Ta (Im-3m), Pd migration by the vacancy mechanism, path: the lowest for long-range travel, on Ta's site, paired with a vacancy of Ta
functional: r²SCAN
migration barrier: 1.50 eV

diffusion of the pair of substitutional Cl and a vacancy on Al sites along the Σ5 (310)[001] symmetric tilt grain boundary in θ-CuAl2
functional: RPBE
remark: not checked against measurements
migration energy barrier in the [001] direction: 1.26 eV

RuAl (Pm-3m), Rh migration by the vacancy mechanism, on Al's site, paired with a vacancy of Al
functional: optB86b-vdW on r2SCAN geometries
remark: not checked against measurements; a lower, disordered structure isn't counted; an upper bound; activation energies built on it missed their lab check
activation energy for migration in three dimensions: 3.65 eV
E$_{saddle}$,max (solute hops) − E$_{min}$ (solute–vacancy pair): 1.64 eV

diffusion of the O self-interstitial along the (210) twin boundary in monoclinic HfO2, charge -2
functional: r²SCAN
remark: this method missed its lab check; no finite-size charge correction; the two grains differ in potential
migration energy barrier in the [001] direction: 1.11 eV
in-plane hopping barrier perpendicular to [001]: 1.86 eV
excess migration barrier over bulk for the easiest direction: 0.89 eV

diffusion of the pair of substitutional C and a vacancy on Si sites in bulk tetragonal MoSi2
functional: RPBE
remark: the same calculation in r2SCAN missed its lab check
migration energy: 1.37 eV

tungsten carbide (P$\bar{6}$m2), Zn hopping between interstitial positions
functional: PBEsol on r2SCAN geometries
remark: not checked against measurements
migration energy in the (001) plane: 2.81 eV
upper bound on the migration barrier for three-dimensional diffusion: 5.68 eV
solution energy at the highest saddle point, relative to bulk Zn: 10.16 eV

titanium monosilicide (Pnma), Mo diffusion via vacancies, on Ti's site, paired with a vacancy of Ti, axes b < c < a
functional: PBEsol on r2SCAN geometries
remark: not checked against measurements; activation energies built on it missed their lab check
diffusion barrier along [010]: 3.92 eV
upper bound on the migration barrier for three-dimensional diffusion: 4.14 eV
E$_{saddle}$,max (solute hops) − E$_{min}$ (solute–vacancy pair): 3.92 eV

zirconium disilicide (Cmcm), Ta hopping between interstitial positions, axes c < a < b
functional: r²SCAN
remark: not checked against measurements
diffusion barrier along [100]: 2.11 eV
migration energy in the (010) plane: 2.23 eV
upper bound on the migration barrier for three-dimensional diffusion: 5.24 eV
solution energy at the highest saddle point, relative to bulk Ta: 4.72 eV

anatase (titanium dioxide), Ru hopping between interstitial positions, path: the lowest for long-range travel, charge +4
functional: GGA-PBEsol
remark: not checked against measurements
migration barrier: 1.39 eV

rhodium aluminide (Pm$\bar{3}$m), K diffusion via vacancies, on Al's site, paired with a vacancy of Al
functional: optB86b-vdW on r2SCAN geometries
remark: not checked against measurements; an upper bound; activation energies built on it missed their lab check
activation energy for migration in three dimensions: 1.79 eV
E$_{saddle}$,max (solute hops) − E$_{min}$ (solute–vacancy pair): 0.59 eV

cobalt disilicide (Fm$\bar{3}$m), K diffusion via vacancies, on Si's site, paired with a vacancy of Si
functional: RPBE on r2SCAN geometries
remark: not checked against measurements; an upper bound; activation energies built on it missed their lab check
activation energy for migration in three dimensions: 3.08 eV

nickel monoaluminide (Pm$\bar{3}$m), Sc diffusion via vacancies, on Al's site, paired with a vacancy of Al
functional: optB86b-vdW on r2SCAN geometries
remark: not checked against measurements; an upper bound; activation energies built on it missed their lab check
activation energy for migration in three dimensions: 1.92 eV
E$_{saddle}$,max (solute hops) − E$_{min}$ (solute–vacancy pair): 1.14 eV

TiTaN$_2$ (titanium tantalum nitride) (I4$_1$/amd), Mn hopping between interstitial positions, an ordered alloy
functional: optB86b-vdW on r2SCAN geometries
remark: not checked against measurements
diffusion barrier along [100]: 0.64 eV
activation energy for migration in three dimensions: 0.69 eV
solution energy at the highest saddle point, relative to bulk Mn: 6.29 eV

diffusion of the pair of substitutional Al and a vacancy on Si sites along the (011) twin boundary in MnP-type NiSi
functional: RPBE
remark: not checked against measurements
migration energy barrier in the [100] direction: 1.25 eV
migration energy barrier in the [01$\bar{1}$] direction: 1.25 eV
excess migration barrier over bulk for the easiest direction: -0.09 eV
migration barrier in the easiest direction minus the bulk's, plus the segregation energy: -0.35 eV

ruthenium monosilicide (Pm$\bar{3}$m), vanadium hopping between interstitial positions
functional: PBEsol on r2SCAN geometries
remark: not checked against measurements; a lower path may be missing
activation energy for migration in three dimensions: 0.19 eV
solution energy at the highest saddle point, relative to bulk V: 7.08 eV
migration barrier for purely interstitial diffusion, without occupying a host lattice site: 0.16 eV

diffusion of the N self-interstitial along the Σ7 (21-30) twin boundary in WC-type TaN
functional: GGA-PBEsol
remark: not checked against measurements
migration energy barrier in the [0001] direction: 1.34 eV
migration energy barrier in the [4$\bar{5}$10] direction: 3.47 eV
excess migration barrier over bulk for the easiest direction: -0.88 eV
migration barrier in the easiest direction minus the bulk's, plus the segregation energy: -6.63 eV